Relaxed structures from a DFT study of Zr on Si's site near the interface of orthorhombic Hf0.5Zr0.5O2(100) on amorphous SiO2

They can include metastable forms and reference structures, such as a clean host or a free molecule. Learned potentials proposed many of the starting structures, and made any amorphous part.

A periodic cell (Hf25O174Si36Zr26, charge -1, net moment 1 μB), relaxed in HSE06:
261
Lattice="11.3069 0 0 0.0483 11.343 0 0 0 25.8547" pbc="T T T"
O 9.699 7.985 0.026
O 11.21 10.248 0.055
O 6.746 1.067 0.181
O 2.897 6 0.171
O 4.972 7.64 0.242
O 9.317 1.89 0.281
O 0.361 6.789 0.323
O 7.28 8.852 0.255
O 4.912 4.146 0.406
O 2.457 10.921 0.382
Zr 2.408 1.836 0.973
Zr 9.118 4.13 0.963
Hf 1.105 4.98 0.975
Hf 3.569 9.299 1.071
Zr 11.298 8.594 1.221
Zr 4.654 5.84 1.324
Zr 6.836 10.691 1.293
Hf 10.46 0.608 1.446
Hf 5.911 2.79 1.37
Hf 8.23 7.402 1.411
O 8.791 10.758 1.749
O 4.239 1.628 1.788
O 10.912 3.713 1.845
O 6.598 6.212 1.876
O 1.866 8.464 1.885
O 7.685 3.334 2.432
O 2.012 3.412 2.442
O 5.311 10.095 2.404
O 0.929 1.097 2.461
O 8.89 5.617 2.587
O 9.902 7.938 2.571
O 6.467 1.029 2.748
O 3.189 5.592 2.662
O 4.155 7.918 2.658
O 11.024 10.239 2.693
O 0.699 6.16 2.931
O 7.482 8.712 2.949
O 5.287 4.071 2.993
O 3.011 10.755 3.027
O 9.788 1.638 3.101
Zr 4.585 0.52 3.626
Zr 0.25 2.858 3.629
Zr 2.423 7.339 3.631
Zr 7.06 5.129 3.664
Zr 9.266 9.704 3.738
Hf 7.944 1.821 4.029
Hf 3.424 4.092 4.033
Hf 10.304 6.31 4.029
Hf 5.648 8.603 3.968
Hf 1.253 10.89 3.992
O 3.51 2.008 4.46
O 10.342 4.255 4.516
O 5.837 6.551 4.469
O 1.251 8.806 4.499
O 8.103 11.114 4.526
O 0.507 1.294 5.026
O 5.065 10.356 5.024
O 7.295 3.572 5.056
O 2.753 5.831 5.125
O 9.567 8.106 5.057
O 1.68 3.563 5.228
O 8.476 5.835 5.218
O 3.944 8.092 5.247
O 6.198 1.306 5.34
O 10.72 10.386 5.272
O 9.173 2.039 5.742
O 4.689 4.281 5.706
O 0.19 6.548 5.709
O 6.966 8.837 5.657
O 2.482 11.112 5.699
Zr 2.3 1.817 6.293
Zr 9.102 4.092 6.307
Zr 4.57 6.365 6.294
Zr 0.071 8.641 6.286
Zr 6.85 10.902 6.296
Hf 10.353 0.642 6.621
Hf 8.109 7.44 6.6
Hf 3.641 9.694 6.613
Hf 5.852 2.897 6.672
Hf 1.359 5.154 6.676
O 6.424 6.249 7.102
O 1.918 8.59 7.125
O 4.127 1.77 7.175
O 10.939 3.997 7.155
O 8.666 10.856 7.17
O 0.822 1.147 7.589
O 9.882 7.971 7.636
O 5.394 10.262 7.649
O 7.624 3.45 7.714
O 3.145 5.685 7.693
O 8.766 5.707 7.835
O 4.276 7.995 7.831
O 11.013 10.235 7.824
O 1.98 3.419 7.933
O 6.507 1.184 7.977
O 0.745 6.288 8.332
O 7.502 8.599 8.308
O 3.057 10.846 8.347
O 9.762 1.776 8.397
O 5.244 3.987 8.412
Zr 0.169 2.905 8.947
Zr 6.947 5.238 8.926
Zr 2.508 7.454 8.901
Zr 9.206 9.738 8.896
Zr 4.731 0.666 8.96
Hf 1.211 10.838 9.149
Hf 10.191 6.44 9.194
Hf 5.678 8.739 9.287
Hf 7.929 1.937 9.355
Hf 3.429 4.075 9.367
O 1.181 8.787 9.633
O 5.731 6.654 9.67
O 10.316 4.37 9.803
O 3.519 1.991 9.962
O 8.267 11.282 9.954
O 0.598 1.242 10.1
O 9.553 8.161 10.228
O 5.145 10.509 10.248
O 2.738 5.85 10.26
O 7.311 3.717 10.405
O 8.411 5.969 10.396
O 3.865 8.233 10.441
O 10.693 10.396 10.362
O 6.191 1.488 10.632
O 1.605 3.565 10.617
O 4.655 4.297 11.049
O 11.314 6.558 10.993
O 6.963 8.975 10.968
O 9.187 2.227 11.105
O 2.263 10.91 11.051
Zr 0.052 8.662 11.427
Zr 2.172 1.575 11.486
Zr 9.053 4.301 11.492
Zr 4.566 6.462 11.483
Hf 9.999 0.441 11.672
Zr 6.728 11 11.684
Hf 1.266 5.299 11.832
Hf 8.064 7.524 11.939
Hf 5.933 3.104 12.12
O 6.374 6.314 12.204
O 1.759 8.297 12.25
Hf 3.326 9.512 12.263
O 10.886 4.013 12.504
O 0.284 1.506 12.616
O 8.442 11.199 12.582
O 3.037 5.836 12.831
O 9.86 8.179 12.885
O 10.937 10.337 12.941
O 3.451 1.04 12.951
O 8.812 5.799 12.995
O 4.454 7.926 12.958
O 6.061 1.311 13.126
O 5.157 10.434 13.106
O 7.564 3.758 13.219
O 1.907 3.323 13.266
Si 0.3 2.902 13.408
O 4.557 3.458 13.598
O 7.355 8.416 13.603
Si 4.767 0.553 13.77
O 0.811 5.893 13.757
Si 10.333 9.265 14.009
O 2.686 9.919 14.139
Si 7.92 5.089 14.175
Si 2.285 6.157 14.292
Si 3.175 3.557 14.376
Zr 5.864 7.602 14.361
O 6.648 5.819 14.823
O 0.321 8.723 14.806
O 11.085 2.699 14.876
O 2.597 7.489 15.139
Si 1.889 8.965 15.138
O 2.904 4.938 15.171
O 9.246 9.612 15.158
O 4.735 0.709 15.399
O 8.947 4.915 15.436
O 2.856 2.409 15.481
O 0.38 0.311 16.003
Si 11.085 1.787 16.203
Si 4.089 1.862 16.362
O 5.059 3.164 16.547
O 9.564 7.35 16.455
O 9.53 1.603 16.602
Si 9.274 8.939 16.641
Si 9.484 5.756 16.713
O 1.821 9.562 16.666
Si 0.594 10.497 17.147
O 10.882 5.068 17.166
O 0.555 2.64 17.334
O 7.499 3.066 17.335
O 10.512 9.672 17.406
O 7.86 9.153 17.452
Si 6.04 3.578 17.757
O 3.658 1.423 17.87
Si 8.716 2.178 17.865
O 8.607 5.555 18.043
Si 11.115 3.81 18.165
O 6.082 5.148 18.172
O 0.914 11.309 18.516
O 8.121 0.942 18.703
O 9.745 3.109 18.714
Si 7.111 8.906 18.894
O 5.564 2.732 19.049
Si 7.348 5.803 18.983
O 5.498 9.043 19.193
Si 4.246 1.848 19.336
O 7.349 7.371 19.296
O 0.694 4.267 19.41
O 1.293 6.861 19.706
O 7.807 9.955 19.914
Si 8.484 0.048 19.991
Si 0.353 10.919 19.979
O 4.677 0.519 20.12
O 0.595 9.344 20.067
O 10.104 11.207 20.092
O 3.31 2.662 20.397
O 7.488 5.056 20.406
Si 1.187 5.405 20.409
O 3.114 8.68 20.41
Si 1.577 8.201 20.574
Si 4.718 8.777 20.61
O 2.661 5.091 20.953
O 1.012 0.401 21.156
O 5.104 4.342 21.237
O 8.041 0.862 21.29
Si 3.591 3.891 21.45
O 5.229 7.44 21.369
Si 4.691 0.159 21.702
Si 6.616 4.609 21.688
O 0.21 5.508 21.699
O 5.069 9.934 21.691
O 1.089 7.93 22.098
O 7.263 3.247 22.242
O 3.28 0.417 22.386
Si 7.265 1.653 22.426
O 5.767 1.058 22.502
Si 1.706 0.635 22.581
O 6.543 5.763 22.826
Si 0.48 6.62 22.853
Si 5.501 7.006 22.907
O 3.375 3.643 23.04
O 1.398 2.113 23.163
O 4.13 6.654 23.669
O 10.429 6.776 23.704
O 1.246 10.907 23.693
O 8.078 1.397 23.802
O 6.196 8.207 23.764
O 1.651 6.22 23.869
Si 2.503 2.836 24.151
Si 2.868 6.937 24.681
O 3.3 1.726 24.986
O 2.711 8.467 25.163
Si 7.932 1.907 25.302
Si 10.21 6.448 25.294
Si 5.897 8.672 25.267
Si 1.149 11.09 25.281
O 1.869 3.576 25.502
O 10.695 4.807 25.548
O 5.225 10.096 25.644
O 7.449 3.408 25.655
O 0.592 1.212 25.793
O 8.657 5.902 25.832

A periodic cell (Hf25O174Si36Zr26, charge -2), relaxed in HSE06:
261
Lattice="11.3069 0 0 0.0483 11.343 0 0 0 25.8547" pbc="T T T"
O 2.907 5.966 0.119
O 9.715 7.965 0.094
O 11.222 10.24 0.07
O 6.758 1.011 0.229
O 9.332 1.868 0.233
O 4.968 7.58 0.213
O 0.404 6.804 0.294
O 7.298 8.774 0.282
O 4.884 4.076 0.367
O 2.483 10.891 0.387
Zr 9.146 4.103 0.889
Zr 2.403 1.841 0.988
Hf 1.117 5.013 1.021
Hf 3.594 9.252 1.04
Zr 11.276 8.578 1.243
Zr 4.632 5.762 1.302
Zr 6.851 10.584 1.336
Hf 10.471 0.636 1.445
Hf 5.912 2.767 1.384
Hf 8.207 7.299 1.545
O 4.228 1.612 1.8
O 10.978 3.62 1.777
O 6.573 6.139 1.789
O 8.831 10.818 1.751
O 1.882 8.456 1.861
O 7.665 3.313 2.435
O 9.071 5.449 2.446
O 5.224 10.089 2.371
O 0.94 1.1 2.468
O 2.034 3.39 2.478
O 3.093 5.585 2.602
O 9.9 7.987 2.635
O 4.167 7.872 2.651
O 11.041 10.262 2.696
O 6.458 1 2.788
O 5.222 4.106 2.941
O 0.644 6.189 2.919
O 7.434 9.005 2.865
O 9.786 1.651 3.119
O 2.985 10.764 3.07
Zr 4.568 0.5 3.614
Zr 0.226 2.883 3.616
Zr 7.133 5.236 3.609
Zr 2.388 7.338 3.592
Zr 9.26 9.772 3.701
Hf 5.683 8.542 3.95
Hf 7.92 1.866 4.022
Hf 3.427 4.098 4.002
Hf 10.153 6.358 4.002
Hf 1.241 10.915 3.994
O 3.512 2.014 4.481
O 10.339 4.246 4.536
O 5.74 6.528 4.511
O 1.239 8.821 4.501
O 8.127 11.161 4.583
O 0.508 1.317 5.038
O 5.088 10.349 5.02
O 7.292 3.592 5.1
O 2.742 5.843 5.102
O 9.527 8.176 5.103
O 1.676 3.581 5.248
O 3.912 8.12 5.245
O 8.517 5.808 5.314
O 10.723 10.415 5.276
O 6.183 1.323 5.365
O 4.651 4.276 5.733
O 0.156 6.577 5.702
O 6.947 8.832 5.673
O 2.483 11.131 5.727
O 9.17 2.048 5.761
Zr 4.561 6.373 6.249
Zr 0.056 8.645 6.242
Zr 2.308 1.842 6.272
Zr 9.104 4.077 6.305
Zr 6.85 10.913 6.268
Hf 10.357 0.656 6.597
Hf 5.862 2.928 6.645
Hf 1.334 5.183 6.628
Hf 8.112 7.45 6.587
Hf 3.652 9.703 6.58
O 6.41 6.27 7.14
O 1.913 8.613 7.131
O 4.124 1.797 7.207
O 10.944 4.022 7.184
O 8.657 10.885 7.205
O 0.811 1.172 7.592
O 3.11 5.709 7.691
O 9.872 7.995 7.668
O 5.387 10.287 7.658
O 7.615 3.473 7.754
O 4.281 8.014 7.843
O 11.01 10.251 7.817
O 8.753 5.73 7.893
O 6.507 1.202 7.998
O 1.981 3.435 7.952
O 0.725 6.314 8.339
O 7.497 8.63 8.339
O 9.759 1.807 8.422
O 5.236 4.031 8.428
O 3.057 10.867 8.367
Zr 2.482 7.486 8.844
Zr 4.718 0.687 8.935
Zr 0.165 2.933 8.931
Zr 6.932 5.266 8.909
Zr 9.209 9.766 8.87
Hf 1.201 10.871 9.113
Hf 10.188 6.471 9.189
Hf 7.92 1.967 9.34
Hf 3.418 4.105 9.333
Hf 5.669 8.775 9.274
O 1.163 8.809 9.635
O 10.317 4.406 9.84
O 5.748 6.698 9.75
O 3.539 2.031 9.998
O 8.277 11.31 10.002
O 0.619 1.272 10.09
O 2.726 5.882 10.262
O 9.539 8.192 10.264
O 5.144 10.531 10.269
O 7.304 3.745 10.425
O 8.383 6.006 10.448
O 3.826 8.275 10.429
O 10.69 10.429 10.353
O 6.192 1.516 10.642
O 1.598 3.594 10.636
O 11.316 6.598 11.015
O 6.956 8.991 11.018
O 2.231 10.927 11.045
O 9.172 2.254 11.128
O 4.675 4.373 11.055
Zr 4.469 6.521 11.417
Zr 0.078 8.712 11.409
Zr 2.161 1.601 11.467
Zr 9.05 4.314 11.489
Hf 9.958 0.457 11.658
Zr 6.733 11.026 11.677
Hf 1.239 5.312 11.829
Hf 8.148 7.573 11.892
Hf 5.922 3.11 12.079
O 1.762 8.367 12.286
Hf 3.311 9.602 12.259
O 6.307 6.447 12.365
O 10.87 4.036 12.54
O 0.261 1.52 12.6
O 8.435 11.205 12.62
O 3.016 5.852 12.83
O 3.433 0.971 12.943
O 4.381 7.952 12.93
O 9.878 8.198 12.888
O 10.935 10.366 12.945
O 8.778 5.824 13.011
O 6.042 1.322 13.122
O 5.184 10.419 13.146
O 7.541 3.767 13.223
O 1.894 3.319 13.276
Si 0.286 2.901 13.408
O 4.533 3.444 13.577
O 7.401 8.424 13.64
Si 4.765 0.549 13.768
O 0.801 5.913 13.777
Si 10.344 9.29 14.005
Zr 5.916 7.448 14.079
Si 7.942 5.062 14.193
O 2.713 9.939 14.183
Si 2.278 6.169 14.294
Si 3.166 3.561 14.368
O 0.324 8.743 14.814
O 11.086 2.683 14.882
O 6.679 5.782 14.889
Si 1.891 8.976 15.146
O 2.915 4.95 15.164
O 2.609 7.498 15.153
O 9.249 9.606 15.162
O 4.733 0.709 15.404
O 8.99 4.88 15.434
O 2.855 2.42 15.484
O 0.372 0.29 16.005
Si 11.088 1.771 16.204
Si 4.088 1.868 16.36
O 9.578 7.326 16.448
O 5.068 3.163 16.545
O 9.534 1.589 16.609
Si 9.278 8.913 16.632
Si 9.513 5.731 16.712
O 1.812 9.549 16.688
O 10.91 5.055 17.178
Si 0.581 10.487 17.161
O 0.563 2.623 17.335
O 7.506 3.044 17.347
O 7.826 9.087 17.411
O 10.495 9.657 17.417
Si 6.046 3.562 17.761
O 3.652 1.429 17.865
Si 8.728 2.162 17.878
O 8.621 5.526 18.029
Si 11.134 3.792 18.176
O 6.098 5.138 18.165
O 0.888 11.324 18.515
O 8.145 0.923 18.717
O 9.758 3.097 18.718
Si 7.132 8.864 18.894
O 5.564 2.715 19.047
Si 7.374 5.766 18.988
O 5.516 8.987 19.165
Si 4.24 1.838 19.339
O 7.392 7.336 19.297
O 0.707 4.245 19.423
O 1.313 6.836 19.697
O 7.83 9.924 19.885
Si 8.498 0.02 20.005
O 0.652 9.336 20.014
Si 0.368 10.906 19.991
O 4.662 0.492 20.096
O 10.112 11.158 20.114
O 3.315 2.65 20.404
O 7.503 5.004 20.396
Si 1.192 5.391 20.425
O 3.144 8.63 20.401
Si 1.595 8.179 20.565
Si 4.745 8.735 20.605
O 2.665 5.07 20.964
O 1.009 0.387 21.17
O 5.114 4.317 21.231
O 8.033 0.81 21.303
O 5.284 7.412 21.354
Si 3.599 3.874 21.472
Si 4.685 0.13 21.683
Si 6.629 4.569 21.688
O 0.196 5.518 21.691
O 5.103 9.913 21.654
O 1.067 7.939 22.072
O 7.278 3.203 22.222
O 3.274 0.362 22.365
Si 7.256 1.613 22.439
O 5.748 1.048 22.47
Si 1.711 0.619 22.603
O 6.575 5.727 22.811
Si 0.473 6.63 22.857
Si 5.536 6.975 22.906
O 3.393 3.623 23.053
O 1.419 2.109 23.154
O 4.149 6.617 23.622
O 10.437 6.804 23.713
O 1.25 10.893 23.705
O 8.04 1.34 23.814
O 1.68 6.213 23.81
O 6.231 8.166 23.759
Si 2.512 2.825 24.177
Si 2.89 6.915 24.649
O 3.299 1.694 24.982
O 2.743 8.448 25.106
Si 7.909 1.853 25.325
Si 10.207 6.462 25.314
Si 5.936 8.606 25.28
Si 1.168 11.065 25.303
O 1.884 3.567 25.518
O 10.727 4.828 25.547
O 7.422 3.359 25.645
O 5.259 10.035 25.627
O 0.621 1.198 25.788
O 8.656 5.893 25.785

A periodic cell (Hf25O174Si37Zr25), relaxed in r2SCAN:
261
Lattice="11.3069 0 0 0.0483 11.343 0 0 0 25.8547" pbc="T T T"
O 9.71 7.997 0.018
O 11.219 10.276 0.04
O 6.766 1.067 0.16
O 2.888 6.009 0.177
O 4.953 7.659 0.238
O 9.335 1.884 0.279
O 0.36 6.778 0.326
O 7.28 8.831 0.257
O 4.891 4.107 0.425
O 2.482 10.928 0.367
Zr 2.464 1.852 0.94
Hf 1.11 4.972 0.949
Zr 9.143 4.123 0.957
Hf 3.581 9.309 1.081
Zr 11.335 8.61 1.19
Zr 4.672 5.844 1.298
Zr 6.872 10.693 1.274
Hf 10.501 0.616 1.439
Hf 5.945 2.776 1.377
Hf 8.263 7.402 1.413
O 8.837 10.735 1.741
O 4.29 1.578 1.771
O 10.954 3.678 1.828
O 6.621 6.2 1.874
O 1.896 8.441 1.903
O 7.735 3.317 2.441
O 2.076 3.418 2.442
O 5.368 10.078 2.415
O 0.987 1.089 2.461
O 8.939 5.613 2.586
O 9.96 7.927 2.568
O 3.27 5.588 2.698
O 4.2 7.92 2.681
O 11.082 10.238 2.692
O 6.522 1.022 2.752
O 0.753 6.12 2.945
O 5.338 4.011 3.026
O 7.532 8.669 2.979
O 3.056 10.71 3.021
O 9.833 1.616 3.111
Zr 4.639 0.5 3.626
Zr 0.325 2.848 3.616
Zr 2.468 7.325 3.642
Zr 7.109 5.113 3.663
Zr 9.32 9.696 3.734
Hf 7.995 1.811 4.027
Hf 3.484 4.079 4.042
Hf 10.357 6.31 4.022
Hf 5.697 8.588 3.978
Hf 1.304 10.883 3.989
O 3.549 1.986 4.461
O 10.384 4.243 4.5
O 5.88 6.528 4.512
O 1.296 8.795 4.518
O 8.137 11.097 4.53
O 0.569 1.281 5.035
O 5.117 10.337 5.046
O 7.35 3.554 5.069
O 9.629 8.095 5.071
O 1.736 3.558 5.239
O 2.816 5.819 5.166
O 8.512 5.834 5.214
O 3.999 8.084 5.292
O 10.77 10.382 5.281
O 6.238 1.294 5.355
O 9.232 2.008 5.747
O 4.741 4.253 5.74
O 0.241 6.513 5.73
O 7.018 8.813 5.678
O 2.541 11.077 5.718
Zr 2.357 1.806 6.301
Zr 9.203 4.074 6.268
Zr 4.631 6.352 6.316
Zr 0.138 8.631 6.294
Zr 6.913 10.887 6.304
Hf 10.425 0.631 6.628
Hf 8.178 7.435 6.606
Hf 3.704 9.686 6.636
Hf 5.905 2.873 6.679
Hf 1.438 5.136 6.693
O 11.039 3.948 7.145
O 4.192 1.734 7.197
O 6.481 6.245 7.21
O 2.006 8.554 7.152
O 8.732 10.85 7.185
O 0.892 1.119 7.604
O 7.703 3.419 7.708
O 9.942 7.953 7.65
O 5.457 10.252 7.696
O 3.23 5.659 7.762
O 8.901 5.66 7.784
O 11.085 10.211 7.839
O 4.394 7.949 7.905
O 6.576 1.167 8.009
O 2.076 3.394 7.965
O 7.555 8.583 8.311
O 9.829 1.756 8.415
O 0.836 6.25 8.364
O 3.121 10.819 8.393
O 5.305 3.958 8.46
Zr 7.135 5.127 8.859
Zr 2.588 7.446 8.932
Zr 9.257 9.733 8.913
Zr 4.785 0.684 8.993
Zr 0.251 2.887 8.963
Hf 10.291 6.435 9.188
Hf 1.269 10.815 9.17
Hf 5.734 8.821 9.327
Hf 8.009 1.905 9.367
Hf 3.484 4.075 9.419
O 1.238 8.753 9.656
O 10.383 4.345 9.804
O 5.963 6.634 9.898
O 3.594 1.997 10.048
O 8.373 11.303 10.002
O 0.687 1.22 10.111
O 9.676 8.166 10.232
O 8.529 5.962 10.302
O 5.161 10.513 10.309
O 7.353 3.686 10.386
O 2.76 5.859 10.36
O 10.766 10.384 10.379
O 3.964 8.194 10.493
O 6.243 1.46 10.672
O 1.648 3.559 10.668
O 7.132 9.072 10.861
O 0.031 6.536 11.048
O 9.231 2.21 11.132
O 4.678 4.34 11.123
O 2.272 10.834 11.119
O 6.384 6.501 11.316
Zr 2.201 1.534 11.549
Zr 9.082 4.278 11.464
Zr 0.18 8.668 11.475
Hf 10.018 0.405 11.676
Zr 4.37 6.442 11.677
Zr 6.775 10.983 11.745
Hf 8.237 7.61 11.83
Hf 1.235 5.263 11.919
Hf 5.88 3.025 12.13
O 1.895 8.196 12.269
Hf 3.404 9.521 12.387
O 10.866 3.993 12.533
O 0.282 1.471 12.614
O 8.499 11.149 12.645
O 8.653 5.825 12.864
O 9.908 8.182 12.902
O 3.47 0.891 13.001
O 2.985 5.772 12.996
O 11.006 10.322 12.958
O 4.618 7.904 13.05
O 6.091 1.283 13.195
O 7.46 3.765 13.151
O 5.237 10.393 13.161
O 1.866 3.254 13.321
Si 0.254 2.851 13.431
O 7.203 8.204 13.372
O 4.474 3.34 13.611
Si 4.815 0.5 13.842
O 0.749 5.836 13.844
Si 7.573 5.226 13.949
O 6.131 5.943 13.874
Si 10.34 9.286 14.035
O 2.705 9.825 14.227
Si 5.898 7.733 14.32
Si 3.123 3.459 14.45
Si 2.207 6.07 14.46
O 0.298 8.716 14.848
O 10.942 2.646 14.857
O 9.189 9.642 15.117
Si 1.864 8.907 15.24
O 2.805 4.808 15.287
O 2.489 7.405 15.29
O 8.29 5.237 15.401
O 4.763 0.65 15.464
O 2.802 2.266 15.509
O 0.331 0.302 16.002
Si 10.993 1.761 16.21
Si 4.057 1.788 16.407
O 9.454 7.404 16.428
O 4.963 3.148 16.544
O 9.444 1.544 16.623
Si 9.202 5.824 16.623
Si 9.166 8.993 16.623
O 1.761 9.554 16.74
O 10.555 4.944 16.842
Si 0.522 10.503 17.171
O 0.449 2.68 17.303
O 7.424 3.092 17.262
O 7.758 9.221 17.434
O 10.419 9.702 17.4
Si 5.97 3.601 17.726
Si 8.604 2.179 17.847
O 3.663 1.348 17.92
Si 10.928 3.877 18.027
O 6 5.178 18.112
O 8.525 5.618 18.062
O 0.848 11.332 18.525
O 7.96 0.975 18.696
O 9.627 3.131 18.682
Si 7.021 8.963 18.883
O 5.532 2.776 19.045
Si 7.233 5.847 18.967
O 0.491 4.526 19.197
O 5.416 9.145 19.204
O 7.205 7.415 19.265
Si 4.255 1.842 19.366
O 1.267 6.994 19.693
O 7.771 9.965 19.914
Si 8.381 0.09 19.979
Si 0.258 10.998 19.993
O 10.014 11.337 20.049
O 4.774 0.569 20.188
O 0.471 9.423 20.165
Si 1.086 5.506 20.305
O 3.265 2.64 20.388
O 7.395 5.087 20.379
O 3.043 8.837 20.437
Si 1.521 8.307 20.609
Si 4.654 8.857 20.628
O 2.538 5.06 20.82
O 0.922 0.499 21.154
O 5.005 4.418 21.174
O 7.912 0.878 21.284
Si 3.504 3.921 21.388
O 5.136 7.484 21.351
O 0.153 5.575 21.635
Si 6.517 4.639 21.656
Si 4.684 0.193 21.765
O 5.05 9.964 21.752
O 1.095 7.962 22.138
O 7.149 3.275 22.223
O 3.228 0.459 22.344
Si 7.2 1.688 22.446
Si 1.66 0.682 22.561
O 5.718 1.073 22.64
O 6.467 5.787 22.802
Si 0.459 6.632 22.834
Si 5.441 7.042 22.884
O 3.32 3.709 22.993
O 1.362 2.153 23.17
O 4.079 6.691 23.665
O 10.409 6.78 23.694
O 1.233 10.932 23.673
O 8.105 1.464 23.775
O 6.172 8.22 23.75
O 1.613 6.195 23.868
Si 2.497 2.873 24.118
Si 2.818 6.946 24.679
O 3.322 1.757 24.935
O 2.648 8.474 25.185
Si 7.952 1.919 25.29
Si 10.208 6.45 25.281
Si 5.895 8.678 25.258
Si 1.168 11.107 25.262
O 1.885 3.598 25.487
O 10.704 4.799 25.527
O 5.23 10.107 25.642
O 7.457 3.416 25.667
O 0.624 1.232 25.792
O 8.662 5.904 25.827
